First-principles data

When triclinic SrIn(BF₄)F₂ (P1) is calculated with r2SCAN+rVV10 and r2SCAN (remark: signs depend on the cell's orientation), the piezoelectric constant e31 is 0.06 C/m2, the piezoelectric constant e32 is 0.28 C/m2, the piezoelectric constant e33 is 0.20 C/m2, the piezoelectric constant e34 is 0.08 C/m2, the piezoelectric constant e35 is -0.08 C/m2 and the piezoelectric constant e36 is -0.16 C/m2.
When monoclinic CuCoTeO₆ (Pc) is calculated with r2SCAN+U and HSE06 (remark: signs depend on the cell's orientation), the piezoelectric constant e11 is -0.02 C/m2, the piezoelectric constant e12 is 0.22 C/m2, the piezoelectric constant e13 is 0.05 C/m2, the piezoelectric constant e15 is 0.14 C/m2, the piezoelectric constant e24 is 0.19 C/m2 and the piezoelectric constant e26 is 0.05 C/m2.
We ran r²SCAN on chalcopyrite zinc silicon arsenide (I4̄2d) (remark: signs depend on the cell's orientation) and found that its piezoelectric constant e14 is -0.06 C/m2 and its piezoelectric constant e36 is -0.16 C/m2.
We ran r2SCAN+rVV10 and r2SCAN on monoclinic AgInTeS (Cc) (remark: signs depend on the cell's orientation) and found that its piezoelectric constant e31 is -0.05 C/m2, its piezoelectric constant e32 is 0.16 C/m2, its piezoelectric constant e33 is 0.06 C/m2 and its piezoelectric constant e35 is 0.08 C/m2.
When SrGa2O4 (P21) is calculated with r²SCAN (remark: signs depend on the cell's orientation), the piezoelectric constant e14 is -0.17 C/m2, the piezoelectric constant e16 is -0.11 C/m2, the piezoelectric constant e21 is 0.02 C/m2, the piezoelectric constant e22 is -1.05 C/m2, the piezoelectric constant e23 is -0.29 C/m2 and the piezoelectric constant e25 is -0.12 C/m2.
We ran r²SCAN on hexagonal KCa(CO₃)F (potassium calcium carbonate fluoride) (P6̄m2) (remark: signs depend on the cell's orientation) and found that its piezoelectric constant e22 is -0.27 C/m2.
We ran r2SCAN+rVV10 and r2SCAN on monoclinic Sr₂GeSe₄ (P2₁) (remark: signs depend on the cell's orientation) and found that its piezoelectric constant e14 is 0.00 C/m2, its piezoelectric constant e16 is 0.06 C/m2, its piezoelectric constant e21 is 0.06 C/m2, its piezoelectric constant e22 is 0.77 C/m2, its piezoelectric constant e23 is -0.02 C/m2 and its piezoelectric constant e25 is -0.03 C/m2.
When monoclinic Sr₄V₄O₁₁ (Pm) is calculated with r2SCAN+U and HSE06 (remark: signs depend on the cell's orientation), the piezoelectric constant e31 is -0.78 C/m2, the piezoelectric constant e32 is 0.10 C/m2, the piezoelectric constant e33 is 0.02 C/m2 and the piezoelectric constant e35 is -0.24 C/m2.
When tetragonal AgIn₅S₈ (P4̄2m) is calculated with r2SCAN+rVV10 and r2SCAN (remark: signs depend on the cell's orientation), the piezoelectric constant e14 is -0.32 C/m2 and the piezoelectric constant e36 is -0.34 C/m2.
When monoclinic Li₂MnSnS₄ (Pc) is calculated with r2SCAN and HSE06 (remark: signs depend on the cell's orientation), the piezoelectric constant e11 is -0.32 C/m2, the piezoelectric constant e12 is 0.17 C/m2, the piezoelectric constant e13 is 0.17 C/m2, the piezoelectric constant e15 is -0.01 C/m2, the piezoelectric constant e24 is 0.01 C/m2 and the piezoelectric constant e26 is 0.13 C/m2.
We ran r²SCAN on monoclinic Cu₃TaTeSe₂S (Cm) (remark: signs depend on the cell's orientation) and found that its piezoelectric constant e31 is -0.09 C/m2, its piezoelectric constant e32 is 0.15 C/m2, its piezoelectric constant e33 is 0.04 C/m2 and its piezoelectric constant e35 is 0.02 C/m2.
When tetragonal RuAsO₄ (I4₁md) is calculated with PBEsol+U (remark: signs depend on the cell's orientation), the piezoelectric constant e15 is -0.14 C/m2, the piezoelectric constant e31 is 0.04 C/m2 and the piezoelectric constant e33 is -0.08 C/m2.
When Tl3PO4 (P63) is calculated with r²SCAN (remark: signs depend on the cell's orientation), the piezoelectric constant e14 is -0.01 C/m2, the piezoelectric constant e15 is 0.02 C/m2, the piezoelectric constant e31 is -0.16 C/m2 and the piezoelectric constant e33 is -0.38 C/m2.
We ran r2SCAN and HSE06 on rhombohedral MgMnS₂ (R3m) (remark: signs depend on the cell's orientation) and found that its piezoelectric constant e15 is 0.15 C/m2, its piezoelectric constant e22 is 0.19 C/m2, its piezoelectric constant e31 is 0.13 C/m2 and its piezoelectric constant e33 is -0.27 C/m2.
When Al10Si2O19 (Pm) is calculated with r²SCAN (remark: signs depend on the cell's orientation), the piezoelectric constant e11 is 0.01 C/m2, the piezoelectric constant e12 is -0.02 C/m2, the piezoelectric constant e13 is 0.03 C/m2, the piezoelectric constant e15 is -0.02 C/m2, the piezoelectric constant e24 is 0.21 C/m2 and the piezoelectric constant e26 is -0.06 C/m2.
When triclinic CaWON₂ (P1) is calculated with r²SCAN (remark: signs depend on the cell's orientation), the piezoelectric constant e31 is -1.56 C/m2, the piezoelectric constant e32 is -2.54 C/m2, the piezoelectric constant e33 is -4.65 C/m2, the piezoelectric constant e34 is 0.47 C/m2, the piezoelectric constant e35 is -0.80 C/m2 and the piezoelectric constant e36 is -0.51 C/m2.
When orthorhombic La₃AsS₆ (Cmc2₁) is calculated with r2SCAN+rVV10 and r2SCAN (remark: signs depend on the cell's orientation), the piezoelectric constant e15 is -0.04 C/m2, the piezoelectric constant e24 is 0.00 C/m2, the piezoelectric constant e31 is 0.05 C/m2, the piezoelectric constant e32 is -0.02 C/m2 and the piezoelectric constant e33 is 0.69 C/m2.
We ran r2SCAN+rVV10 and r2SCAN on MgCd4Te5 (R3m) (remark: signs depend on the cell's orientation) and found that its piezoelectric constant e15 is 0.05 C/m2, its piezoelectric constant e22 is 0.09 C/m2, its piezoelectric constant e31 is 0.06 C/m2 and its piezoelectric constant e33 is -0.13 C/m2.
When hexagonal SrGaAsO (P6₃mc) is calculated with r²SCAN (remark: signs depend on the cell's orientation), the piezoelectric constant e15 is 0.45 C/m2, the piezoelectric constant e31 is 0.32 C/m2 and the piezoelectric constant e33 is 0.06 C/m2.
We ran r²SCAN on B20 osmium monosilicide (remark: signs depend on the cell's orientation) and found that its piezoelectric constant e14 is -1.31 C/m2.
We ran r2SCAN+rVV10 and r2SCAN on monoclinic HfTe₅ (hafnium pentatelluride) (Cm) (remark: signs depend on the cell's orientation) and found that its piezoelectric constant e11 is -0.26 C/m2, its piezoelectric constant e12 is -0.42 C/m2, its piezoelectric constant e13 is -0.36 C/m2, its piezoelectric constant e15 is -0.26 C/m2, its piezoelectric constant e24 is -0.45 C/m2 and its piezoelectric constant e26 is -2.39 C/m2.
When Cd4Al6O12Te (I-43m) is calculated with r²SCAN (remark: signs depend on the cell's orientation), the piezoelectric constant e14 is 0.21 C/m2.
When tetragonal MgBeTe₂ (P4̄m2) is calculated with r2SCAN+rVV10 and r2SCAN (remark: signs depend on the cell's orientation), the piezoelectric constant e15 is -0.07 C/m2 and the piezoelectric constant e31 is 0.05 C/m2.
We ran r2SCAN+U on trigonal LaCoSeO₆ (P312) (remark: signs depend on the cell's orientation) and found that its piezoelectric constant e14 is -0.15 C/m2 and its piezoelectric constant e22 is -0.26 C/m2.
We ran r²SCAN on monoclinic LuP₃O₉ (lutetium metaphosphate) (Cc) (remark: signs depend on the cell's orientation) and found that its piezoelectric constant e11 is -0.10 C/m2, its piezoelectric constant e12 is -0.19 C/m2, its piezoelectric constant e13 is -0.12 C/m2, its piezoelectric constant e15 is -0.02 C/m2, its piezoelectric constant e24 is 0.15 C/m2 and its piezoelectric constant e26 is 0.08 C/m2.
When monoclinic MnAl₂Se₂S₂ (C2) is calculated with r2SCAN and HSE06 (remark: signs depend on the cell's orientation), the piezoelectric constant e14 is -0.01 C/m2, the piezoelectric constant e16 is -0.12 C/m2, the piezoelectric constant e21 is -0.23 C/m2, the piezoelectric constant e22 is 0.03 C/m2, the piezoelectric constant e23 is 0.15 C/m2 and the piezoelectric constant e25 is -0.04 C/m2.
We ran r²SCAN on tetragonal Zn₂SiS₄ (I4̄2m) (remark: signs depend on the cell's orientation) and found that its piezoelectric constant e14 is 0.11 C/m2 and its piezoelectric constant e36 is 0.17 C/m2.
When tetragonal Nd₂AlO₃N (I4mm) is calculated with r²SCAN (remark: signs depend on the cell's orientation), the piezoelectric constant e15 is 0.64 C/m2, the piezoelectric constant e31 is -0.17 C/m2 and the piezoelectric constant e33 is 1.93 C/m2.
We ran r2SCAN+rVV10 and r2SCAN on triclinic SnBSe₃ (P1) (remark: signs depend on the cell's orientation) and found that its piezoelectric constant e11 is 0.19 C/m2, its piezoelectric constant e12 is -0.14 C/m2, its piezoelectric constant e13 is 0.44 C/m2, its piezoelectric constant e14 is -0.15 C/m2, its piezoelectric constant e15 is 0.22 C/m2 and its piezoelectric constant e16 is 0.02 C/m2.
When monoclinic ordered CdGeAs₁.₅P₀.₅ (C2) is calculated with r2SCAN+rVV10 and r2SCAN (remark: signs depend on the cell's orientation), the piezoelectric constant e14 is 0.13 C/m2, the piezoelectric constant e16 is 0.00 C/m2, the piezoelectric constant e21 is 0.07 C/m2, the piezoelectric constant e22 is -0.02 C/m2, the piezoelectric constant e23 is -0.15 C/m2 and the piezoelectric constant e25 is -0.04 C/m2.
When hexagonal Y₃MgAlS₇ (P6₃) is calculated with r²SCAN (remark: signs depend on the cell's orientation), the piezoelectric constant e14 is 0.06 C/m2, the piezoelectric constant e15 is 0.03 C/m2, the piezoelectric constant e31 is -0.22 C/m2 and the piezoelectric constant e33 is -0.97 C/m2.
When V2MoSiO6 (P1) is calculated with r2SCAN+U and HSE06 (remark: signs depend on the cell's orientation), the piezoelectric constant e31 is 0.25 C/m2, the piezoelectric constant e32 is 0.15 C/m2, the piezoelectric constant e33 is 0.44 C/m2, the piezoelectric constant e34 is 0.04 C/m2, the piezoelectric constant e35 is 0.07 C/m2 and the piezoelectric constant e36 is 0.09 C/m2.